DFT results

| compound | space group | case | measured | functional | remark | result |
|---|---|---|---|---|---|---|
| Na₃Ca₃P₂Sb | P6̄2m | - | - | r²SCAN | - | max. Γ phonon freq. (computed cell) 248.0 cm⁻¹ |
| Ti₂WCu | P4/mmm | - | - | PET-OMAD-S (machine-learned potential) | - | elastic stiffness c44 47.76 GPa; Poisson's ratio (Hill) 0.364; polycrystalline P-wave velocity 4.657 km/s; aggregate shear-wave velocity VS 2.156 km/s; Debye temperature derived from elastic moduli 294.4 K |
| Cs₂ThI₂Br₄ | C2/m | - | - | GGA-PBEsol | - | max. Γ phonon freq. (computed cell) 185.0 cm⁻¹; E_mix (ref. Cs₂ThI₆ and Cs₂ThBr₆, both P3̄m1) 2.607 meV atom⁻¹; isotropic shear modulus μ (Hill approximation) 2.95 GPa; E_VRH 8.09 GPa; Poisson's ratio (Hill) 0.372; polycrystalline P-wave velocity 1.727 km/s |
| ZrAgAl | P6̄m2 | uniaxial strain ε = -1.5% along [0001] | - | GGA-PBEsol | - | minimum optical phonon frequency ω_min at the Γ point (imaginary modes negative) 108.9 cm⁻¹ |
| wurtzite MgTe | P6₃mc | (0001) plane strained biaxially by -1.5% | - | r²SCAN | - | strain energy Es 3.253 meV atom⁻¹; mean in-plane stress (negative in compression) -1.043 GPa |
| YZrCu₂Ga₂ | P6̄m2 | - | - | r2SCAN+D3(BJ)+SOC | - | atomic volume 17.6 Å3/atom |
| Li2NbSbO6 | R-3 | - | - | r²SCAN | - | directionally averaged hole effective mass (harmonic mean) 2.024 m_0 |
| Ti₃TaSi₂ | Cmmm | - | - | r²SCAN | - | calculated energy band gap 0.00 eV |
| K2AcSbS4 | P2/m | - | - | DSH | - | calculated energy band gap 2.49 eV |
| tetragonal rutile SnO₂ | - | (100) plane strained biaxially by -3.6% | unstrained SnO2 (rutile, P42/mnm): highest zone-centre phonon = 777 cm⁻¹ (single crystal, B2g mode) | HSE | without LO-TO splitting | top zone-centre optical mode 797 cm⁻¹ |
| TaTiN₂ | P31m | - | - | GGA-PBEsol | - | minimum optical phonon frequency ω_min at the Γ point (imaginary modes negative) 145.9 cm⁻¹; ρab (phonon-limited, 300 K) 56.42 μΩ-cm; e-ph resistivity at 300 K (I ∥ c) 69.13 μΩ-cm; dimensionless electron–phonon coupling λel-ph 0.442; electronic mean free path ℓ at 300 K 4.069 nm |
| CsRb₃S₂ | P4̄m2 | - | - | GGA-PBEsol | - | minimum optical phonon frequency ω_min at the Γ point (imaginary modes negative) 44.09 cm⁻¹; direction-averaged optical dielectric constant 3.369; lattice thermal conductivity at 300 K, averaged over x, y and z 1.367 W/(m K); lattice thermal conductivity perpendicular to the c axis at 300 K 1.412 W/(m K); κL along the c axis at 300 K 1.278 W/(m K); orientation-averaged phonon thermal conductivity at 300 K for isotopically pure material 1.370 W/(m K) |
| Cs₂SnCl₃I | I4mm | - | - | DFT-LDA | doubtful: it includes the strain energy of another functional's geometry | formation enthalpy -1.66 eV atom⁻¹ |
| Ag₂In₂SeS₃ | C2 | - | - | HSE | - | calculated energy band gap 1.38 eV |
| Rb₂SF₄Br₂ | I4/mmm | - | - | SevenNet-l3i5 (machine-learned potential) | - | B0 13 GPa |
| Ba2Au | P-3m1 | - | - | r²SCAN | without LO-TO splitting | top zone-centre optical mode 85 cm⁻¹ |
| K₂NaInI₄ | P2/m | - | - | r²SCAN | - | electron effective mass 0.53 m_0 |
| HfSn₂Se₆ | R3̄ | pressure: 2 GPa | - | DFT-LDA | - | electronic DOS in a window of about ±0.2 eV centered on the Fermi energy 0.195 states/eV per atom |
| YO | P6₃/mmc | - | - | GGA-PBEsol | - | atomic volume 13.7 Å3/atom |
| ZrV3In2C2 | P3m1 | - | - | PET-MAD-S 1.6 (machine-learned potential) | - | B0 130 GPa |
| TiSiC2 | R3m | - | - | GGA-PBEsol | - | minimum optical phonon frequency ω_min at the Γ point (imaginary modes negative) 164.7 cm⁻¹; direction-averaged optical dielectric constant 13.29; lattice thermal conductivity at 300 K, averaged over x, y and z 107.1 W/(m K); lattice thermal conductivity perpendicular to the c axis at 300 K 130.4 W/(m K); κL along the c axis at 300 K 60.46 W/(m K); orientation-averaged phonon thermal conductivity at 300 K for isotopically pure material 118.7 W/(m K) |
| A15 V₃Ga | Pm3̄n | fixed V₃Al cell | - | GGA-PBEsol | without LO-TO splitting | top zone-centre optical mode 256 cm⁻¹ |
| La2TeS | P63/mmc | - | - | GGA-PBEsol | without LO-TO splitting | top zone-centre optical mode 279 cm⁻¹ |
| YLu₃Ag₂O₄ | Amm2 | - | - | r²SCAN | - | atomic volume 17.2 Å3/atom |
| Cs2SI4Br2 | I4/mmm | - | - | HISS+SOC | - | calculated energy band gap 1.32 eV |
| MgYPt4 | F-43m | - | - | mBEEF | - | electronic DOS in a window of about ±0.2 eV centered on the Fermi energy 0.441 states/eV per atom |
| wurtzite CdSe | P6₃mc | uniaxial strain ε = -1.5% along [112̄0] | unstrained CdSe (P63mc): band gap = 1.7 eV (300 K) | r²SCAN | - | calculated lowest direct bandgap 1.040 eV |
| Al₆PAs₂Sb₃ | P3m1 | (0001) plane strained biaxially by +0.75% | - | r²SCAN | without LO-TO splitting | top zone-centre optical mode 424 cm⁻¹ |
| GaAl₂PAs₂ | I4̄m2 | - | - | GFN1-xTB (tight binding) | - | B0 65 GPa |
| In₄AlSb₅ | I4̄ | - | - | GGA-PBEsol | - | isotropic shear modulus μ (Hill approximation) 22.01 GPa; E_VRH 56.67 GPa; elastic stiffness c11 69.25 GPa; elastic stiffness c12 29.52 GPa; elastic stiffness c13 34.51 GPa; elastic stiffness c33 64.28 GPa |
| Ti₆Mn₃TlIn₂ | Cmmm | - | - | DFT-LDA | - | atomic volume 15.3 Å3/atom |
| LiBSiO₄ | I4̄ | - | - | QSGW | - | calculated energy band gap 11.02 eV |